β-Si3N4(0001) with 6.0 OH and 6.0 NH per nm², carrying the product of O-H* + Mo(NtBu)2(NMe2)2 → O-Mo(NtBu)2(NMe2)* + HNMe2, reaction Mo(NtBu)2(NMe2)* + H2 → MoH(NtBu)(NHtBu)(NMe2)*, 1.50 nm² cell, gas at 10 Pa | transition-state theory on HSE06-D3(BJ)//r2SCAN+rVV10 (remark: not checked against measurements; a lower path may exist; the precursor's own reaction is doubtful; the slab has a lower form; with estimated vibrations) | log10 of the rate constant from the adsorbed state in s⁻¹ at 250 °C: -4.7
wurtzite CoO(0001) with 5.7 bridging OH per nm² (a model of cobalt's native oxide), reaction Ru(cymene)(chd) → Ru(cymene)* + chd (Ru(cymene)(chd) = (1,3-cyclohexadiene)(p-cymene)ruthenium), 1.40 nm² cell | r2SCAN+rVV10 | Ru-O distance of the bond formed in the reaction, in the product geometry: 2.16 angstrom